First-principles data

Within r2SCAN, IrCo5 [P-62m] is found to have a magnetic moment per atom of 1.62 μB per atom. LiMnBi [P4/nmm, No. 129] (constrained to the LiMnSb lattice) was studied in HSE06, where its magnetic moment per atom equals 1.63 μB per atom.